Calculated properties

- trigonal Al₃As₄Ga₃N₂ (P3m1): PBEsol K_0 83 GPa
- rhombohedral HgO₃Sr₂ (R-3m): HSE06 volume 19.2 Å³/atom
- monoclinic AlN₄Sc₃ (C2/m), under biaxial strain of -0.75% in the (001) plane: LDA computed minimum vertical band gap 1.291 eV
- monoclinic I₆SnSr₂ (C2/m): HSE06+D3(BJ) conduction-band effective mass 0.66 m₀